Calculated properties

Q: What does r2SCAN give for Y₂Cr₂CSi₂ (space group C2/m)?
A: The separation of the closest pair of atoms is 1.903 Å.

Q: What does PBEsol give for the neutral point defect Zr_{Ti} (site 1 of 2) in Ti₄Zr₂C₅ (space group R-3m) (33 atoms per supercell)?
A: The DOS near E_F (about ±0.4 eV) is 0.459 states/eV per atom.

Q: What does MACE-MPA-0 (machine-learned potential) give for the point defect Co_{Cu} (site 2 of 2) in MgCu₂Zn₁₀ (space group P-1) (1/4 substitution) (remark: doubtful)?
A: The substitutional energy is 0.12 eV.

Q: What does r2SCAN+rVV10 give for W₄ReMo₃Sn₄ (space group Amm2)?
A: The DOS near E_F (about ±0.4 eV) is 0.392 states/eV per atom and the ΔH_mix relative to WMoSn (I4/mmm) and WReSn (I4/mmm) is -8.468 meV atom⁻¹.

Task: estimate the HSEsol result for a sheet of SnBr2 (space group P-3m1) (4 layers).
Answer: IP 6.85 eV

Q: What does PBEsol give for the Zn₂CdS₃(110) surface (space group Cmc2₁) (t_film = 17.5 Å)?
A: The surface energy σ is 0.45 J m-2.

Q: What does PET-MAD-S 1.6 (machine-learned potential) give for W₆Mo (space group I4/mmm)?
A: The ΔE_f is 0.00 eV atom⁻¹.

Q: What does r2SCAN give for Au substituting for Ru in MoRu2Ni (space group P4/mmm) (1 in 16)?
A: The DOS near E_F (about ±0.4 eV) is 0.781 states/eV per atom.

Q: What does r2SCAN give for the point defect F_{N} in TiZrCN (space group R3m) (1/7 substitution)?
A: The substitutional energy is -0.94 eV.

Task: estimate the r2SCAN result for the Ni₅Ge(100) surface (space group Cmmm) (t_film = 3.5 Å).
Answer: surface energy σ 2.20 J m-2

Q: What does PBEsol give for AgAu₃Sn (space group C2/c)?
A: The ΔE_f is -0.08 eV atom⁻¹.

Task: estimate the vdW-DF-cx result for the (100) surface of Ca2Pd2Cu (space group Fdd2) (4.8 Å film) (remark: doubtful: it includes the strain energy of another functional's geometry).
Answer: surface energy σ 1.35 J m-2

Task: estimate the DD-r2SCANH result for a neutral Mo vacancy in MoO3 (space group Pnna) (32-atom cell) (remark: doubtful).
Answer: calculated widest gap in the density of states around E_F 1.897 eV
Measurements on undoped MoO3 (α, orthorhombic, Pnma) find an optical gap of 3.1 eV (powder, 298 K, approximate, UV-Vis diffuse reflectance).

Task: estimate the HSE06 result for the CaPdCuGa₂(100) surface (space group I-4m2) (t_film = 6.4 Å) (remark: doubtful: it includes the strain energy of another functional's geometry).
Answer: surface energy σ 1.01 J m-2

Q: What does r2SCAN+rVV10 give for the YTi₂Co₂(100) surface (space group I4/mmm) (t_film = 12.3 Å)?
A: The surface energy σ is 2.17 J m-2.

Task: estimate the r2SCAN+D3(BJ) result for the neutral point defect Cu_{Si} in Zr₂Cu₂GeSiSb₂ (space group P-4m2) (32 atoms per supercell).
Answer: DOS near E_F (about ±0.4 eV) 0.259 states/eV per atom

Task: estimate the r2SCAN result for MgCd₂S₂Te (space group Cm).
Answer: a 7.408 Å, b lattice parameter 12.78 Å, unit-cell parameter c 4.290 Å, volumetric mass density 4.424 g/cm^3, avg. NN distance r_NN 2.533 Å and mean interatomic distance between tellurium and its 4 nearest neighbouring atoms 2.786 Å

Q: What does SG4 give for Nb₃Mo (space group Fmmm)?
A: The calculated energy gap is 0.00 eV.

Q: What does HISS+SOC give for the (100) surface of Cd5S4Se (space group I-4) (9.3 Å film)?
A: The conduction band minimum below the vacuum level is 4.39 eV.

Task: estimate the Stillinger-Weber (force field) result for Zn₃S₂Se (space group Cmc2₁).
Answer: atomic volume 21.0 Å^3/atom

Q: What does HSE06 give for Br substituting for O (site 2 of 4) in α-Cu3V2O8 (space group P-1) (1 in 16)?
A: The calculated occupied-unoccupied gap is 0.276 eV, the total spin magnetic moment of the cell is 5 Bohr magnetons and the largest local spin magnetic moment μ_spin is 0.754 Bohr magnetons.

Q: What does PBEsol give for a sheet of TaMo3ReS10?
A: The IP is 5.33 eV.

Task: estimate the HSE06 result for the point defect Si_{Al} (next to 4 P) in Ga₂AlNP₂ (space group P3m1) (1/6 substitution).
Answer: calculated occupied-unoccupied gap 0.000 eV

Task: estimate the HSE06 result for the Hf₄GaGeC₂(11-20) surface (space group P-6m2) (t_film = 4.9 Å).
Answer: DOS near E_F (about ±0.2 eV) 0.535 states/eV per atom

Q: What does r2SCAN give for the neutral point defect V_{Mo} in Sc₂MoCr (space group P4mm) (32 atoms per supercell)?
A: The avg. 1NN radial relaxation around the defect (+ outward, − inward) is -0.013 Å and the maximum atomic displacement in the host lattice is 0.168 Å.

Task: estimate the PBEsol+DMFT result for A15 Nb₃Ir.
Answer: maximum dynamically screened moment of a d shell in the paramagnetic state 0.063 Bohr magnetons and highest instantaneous on-site magnetic moment of the d electrons 1.718 Bohr magnetons

Q: What does HSE06 give for the point defect Na_{Si} in magnesium orthosilicate (space group Cmc2₁) (1/6 substitution) (remark: doubtful: it includes the strain energy of another functional's geometry)?
A: The substitutional energy is 10.70 eV.

Q: What does WC give for the (110) surface of MgPb4Se5 (space group C2/m) (12.0 Å film)?
A: The calculated minimum direct band gap is 1.323 eV.

Q: What does HSE06 give for GaAl3PAs3 (space group P3m1)?
A: The calculated widest gap in the density of states around E_F is 2.096 eV and the calculated occupied-unoccupied gap is 2.096 eV.

Q: What does r2SCAN give for Cs2RuF2I4 (space group I4/mmm)?
A: The magnetization M is 0.22 μB/atom.

Q: What does rVV10 give for HfSSe (space group C2/m)?
A: The electron effective mass m* is 0.53 m_0.

Task: estimate the HSE06 result for the neutral point defect Co_{La} in La₃CoAl₃Sn₂ (space group P31m) (27 atoms per supercell).
Answer: DOS near E_F (about ±0.4 eV) 0.336 states/eV per atom, spin polarisation near the Fermi level 14.25 %, total spin magnetic moment of the cell 6.26 Bohr magnetons and largest local spin magnetic moment μ_spin 1.927 Bohr magnetons